HSE06 hybrid DFT gives a (010)-cut slab of RuCuO₄ (~9 Å slab cut parallel to {100} of the tetragonal parent structure, with N occupying the outermost O sites) a work function of 6.24 eV. HSE03 gives the (110) surface of Co3Ga2 (P4/mmm) (4.0 Å film) (remark: doubtful: the cells may be in different spin or electronic states, so their differences needn't come from the stated change) a work function of 4.35 eV. GGA-PBEsol predicts that a (101̄1) slab of Au₃Cu (P6₃/mmc) (d_slab = 10.1 Å) has a work function of 4.89 eV. HSEsol gives a (010) slab of NbW₄Mo (Amm2) (d_slab = 9.5 Å) (remark: doubtful: the cells may differ in a second way, such as a distortion that only some of them made, so their differences needn't come from the stated change) a work function of 4.35 eV. r²SCAN+SOC gives the (100) surface of beta-MoGe2 (I4/mmm) (8.2 Å film) a work function of 4.73 eV. r²SCAN+D3(BJ) gives an isolated sheet of Nb₂Se (P4/nmm) (number of layers: 1) a work function of 3.99 eV. GGA-PBEsol predicts that a (110) slab of CaAgGa₄ (C2/m) (d_slab = 5.1 Å) has a work function of 3.69 eV. GGA-PBEsol gives a (100)-cut slab of V₅GaAl₂ (~9 Å slab cut parallel to {110} of the tetragonal parent structure, with Mg occupying the outermost Al sites) a work function of 4.22 eV.